Calculated properties

NbSe$_2$ (P6$_3$/mmc), freestanding sheet, 1-layer slab / RPBE / electronic DOS in a window of about ±0.2 eV centered on the Fermi energy: 0.871 states/eV per atom
ordered MoS$_{1.5}$Se$_{0.5}$ (Pm), neutral V$_{Mo}$ defect (next to 4 S and 2 Se), supercell size: 36 atoms, reference: pure elements / rVV10 / formation energy: 5.93 eV